Calculated properties

- SnAgBaNaSe₄ (I-4, tetragonal): PBEsol electron effective mass 0.21 m_0
- KCaIrH6 (F-43m): N12 electron effective mass 0.61 m_0
- Mn₂Cd₃SeTe₄ (I-4m2, tetragonal): r²SCAN+rVV10 (remark: not the ground state; doubtful) electron effective mass 0.09 m_0
- HgZn2S3 (R3m): PBEsol electron effective mass 0.10 m_0
- Hg₆Se₅S (C2, monoclinic): r²SCAN+D3(BJ) electron effective mass 0.61 m_0
- ordered CaAs₀.₅P₃.₅ (P1, triclinic): PBEsol (remark: doubtful: the gap is so narrow that the bands may be inverted) electron effective mass 0.66 m_0
- In3Ga3As4P2 (P3m1): TASK electron effective mass 0.09 m_0
- ordered GaSb₀.₂As₀.₈ (I-4m2, tetragonal): r2SCAN electron effective mass 0.04 m_0
- Al₂InP₂As (P3m1, trigonal): PBEsol electron effective mass 0.34 m_0
- sodium tetrathiotantalate (P-43m, cubic): PBEsol (remark: doubtful) electron effective mass 2.24 m_0
- MgMnSe2 (Cm): r2SCAN (remark: not the ground state) electron effective mass 1.79 m_0
- HfMgSiO₅ (C2/c, monoclinic): optB86b-vdW+U electron effective mass 0.48 m_0
- ScIn2N3 (P3m1): LAK electron effective mass 0.19 m_0
- HgMgSi₂P₄ (I-4, tetragonal): MVS electron effective mass 0.43 m_0
- As₂OS₂ (P1, triclinic): rMGGAC electron effective mass 0.35 m_0
- TiCsO₆Cl (P312, trigonal): r2SCAN electron effective mass 0.86 m_0
- Ba2Ca2P2O (I4/mmm): r²SCAN-L electron effective mass 0.27 m_0
- ZnMgSi₂Sb₄ (I-4, tetragonal): N12 (remark: doubtful) electron effective mass 0.16 m_0
- Nb₂S₅ (Fdd2, orthorhombic): PBEsol (remark: doubtful) electron effective mass 1.94 m_0
- Zr₃Ba₄O₁₀ (I4/mmm, tetragonal): r²SCAN+rVV10 electron effective mass 0.54 m_0
- PbIn₂CaI₃Br₃ (P1, triclinic): r²SCAN+SOC (remark: doubtful) electron effective mass 1.30 m_0
- Cs₂SeS₂ (Cmc2₁, orthorhombic): PBEsol electron effective mass 0.57 m_0
- Ga₂Si₂S₃O₃ (P1, triclinic): optB88-vdW electron effective mass 0.66 m_0
- K2NaH2F (Cmcm): HSE06 electron effective mass 0.90 m_0
- VAlBa₂O₆ (Fm-3m, cubic): PBEsol electron effective mass 1.24 m_0
- Al₂In₃PAs₄ (R3m, rhombohedral): WC electron effective mass 0.05 m_0
- Al₃Ir₃Ti₂HfMg₃ (Imm2, orthorhombic): mBEEF (remark: doubtful) electron effective mass 1.70 m_0
- ordered BaTe₀.₂₅Se₀.₇₅ (R-3m, rhombohedral): r²SCAN+D3(BJ)-ATM+SOC electron effective mass 0.41 m_0
- ScCu2AlO4 (P-3m1): r²SCAN+D3(BJ)-ATM electron effective mass 0.64 m_0
- Bi3ScS3Te3 (Pm): MS-B86bl (remark: doubtful) electron effective mass 0.27 m_0
- ordered ZnTe₀.₇₅Se₀.₂₅ (Cm, monoclinic): r2SCAN (remark: doubtful: this method may have relaxed the cell to another structure than the given one) electron effective mass 0.36 m_0
- CdPbSe₂ (Pmc2₁, orthorhombic): PBEsol electron effective mass 0.45 m_0